* ordered Sc0.25In0.25Al0.5N (space group P3m1), P = 3 GPa: GGA-PBEsol lattice constant a 3.288 Å, lattice constant c 10.57 Å, theoretical density 4.525 g/cm3, average nearest-neighbor distance ⟨dNN⟩ 1.954 Å, minimum distance from In to its nearest neighbors 2.083 Å, distance from indium to the furthest atom in its first coordination sphere 2.188 Å
* ordered MoS1.5Se0.5 (space group P2_1/m): DFT-LDA volume per atom 17.7 Å3/atom
* TiGeO4 (space group Pnc2): GGA-PBEsol electron effective mass m* 1.35 m_0
* In5BN6 (space group Cm): GGA-PBE formation energy per atom -0.02 eV per atom